Computed values

We ran r²SCAN+rVV10 on the reaction O-H* + Ti(C5Me5)(OMe)3 → O-Ti(C5Me5)(OMe)2* + MeOH (first ligand exchange) on α-cristobalite SiO2(101) slab with 4.9 single Si–OH groups per square nanometer of surface (1.63 nm² surface cell) (remark: this method missed its lab check on barriers) and found that its activation energy from the adsorbed state is 0.30 eV, its E(TS) − E(separated reactants) is -1.02 eV, its backward activation energy from the adsorbed product complex is 0.64 eV and its overall energy barrier including desorption (largest rise from any state to a subsequent one) is 0.59 eV.
We ran HSE06-D3(BJ)//r²SCAN+rVV10 on the etch step (*Ge)SiF3 + HCl(g) → *GeH + SiClF3(g) (HCl breaking the last Si-Ge back bond) on H/Ge(111) at a coverage of one H on every top-layer Ge atom (1.25 nm² supercell) (remark: r2SCAN+rVV10 missed its lab check on barriers) and found that its activation energy from the adsorbed state is 1.64 eV, its ΔE‡ measured from the separated reactants is 1.41 eV, its backward barrier from the surface-bound products is 2.07 eV and its overall energy barrier (largest increase from any state to a subsequent one, including desorption) is 1.64 eV.
We ran HSE06-D3(BJ)//r²SCAN+rVV10 on the reaction Ge2H5* + H* → GeH2* + GeH4(g) (elimination from an adsorbed fragment; the group's GeH3 leaves with the other site's H, and its Ge atom bonds to that site) at the two atoms of one dimer (Si-Ge2H5 and Si-H) on otherwise hydrogen-covered, 2×1-reconstructed (001) surface of silicon (2.36 nm² surface cell) (remark: not checked against measurements; a higher saddle may lie on the way; the saddle covers only part of the step) and found that its activation barrier, largest rise from a minimum to a saddle is 2.60 eV.
We ran RPBE//r²SCAN+rVV10 on the reaction ZrCp(NMe2)3 → Zr(C5H5)(NMe2)2* + NMe2* (dissociative adsorption) on bare β-Si3N4(0001) (1.50 nm² surface cell) (remark: r2SCAN+rVV10 missed its lab check on barriers) and found that its activation energy from the adsorbed state is 1.13 eV, its E(TS) − E(separated reactants) is -1.57 eV and its Ea,rev is 0.19 eV.
We ran RPBE//r²SCAN+rVV10 on the etch step (*Ge)2(*SiH)Ge• + COF2(g) → (*Ge)2(*SiH)GeF + COF(g) (the dangling bond taking F from COF2) on dimerized Si0.5Ge0.5(100)-(2×1) with all dimer atoms singly capped by hydrogen (1.22 nm² supercell) (remark: r2SCAN+rVV10 missed its lab check on barriers; one random arrangement of the alloy; semilocal DFT tends to lower or remove radicals' barriers) and found that its activation energy from the adsorbed state is 1.16 eV, its ΔE‡ measured from the separated reactants is 1.34 eV, its backward barrier from the surface-bound products is 0.70 eV and its overall energy barrier (largest increase from any state to a subsequent one, including desorption) is 1.34 eV.
When the etch step Br2(g) → Br (on 1 Hf and 1 O) + Br (on 1 Hf) (Br2 breaking its Br-Br bond) on amorphous HfO2 with an unpassivated surface (surface unit cell of 1.19 nm²) is calculated with RPBE//r²SCAN+rVV10 (remark: not checked against measurements; a lower path may exist; one patch of a glass that a learned potential made), the activation barrier from the start of the path is 0.27 eV, the energy of the TS referenced to the separated reactants is 0.29 eV, the reverse reaction barrier is 0.13 eV and the overall barrier (largest rise from any state to a later one) is 0.29 eV.